Formula; Space group; System; Method; Remark; Result
InGa2As3; I-4m2; +0.8% biaxial strain in the (001) plane; GFN1-xTB (tight binding); -; wavenumber of the lowest-lying optical phonon at the Brillouin zone centre (negative if imaginary) 36.41 cm^-1
LiBO2; P21/c, No. 14; at 4 gigapascals; DFT (PBEsol); -; "wavenumber of the lowest-lying optical phonon at the Brillouin zone centre (negative if imaginary) 132.5 cm^-1; ε_∞ (isotropic average) 2.828; isotropically averaged refractive index n(λ → ∞) 1.682"
CsAu3O2; P-3m1; -; MACE-MPA-0 (machine-learned potential); doubtful: it relaxed to a cell whose proportions differ from the given one's by over 8%; wavenumber of the lowest-lying optical phonon at the Brillouin zone centre (negative if imaginary) 21.61 cm^-1
vacancy-ordered double perovskite TiCs2Cl6; -; at 1.5 gigapascals; PET-OMat-S+D3(BJ) (machine-learned potential); -; wavenumber of the lowest-lying optical phonon at the Brillouin zone centre (negative if imaginary) 59.50 cm^-1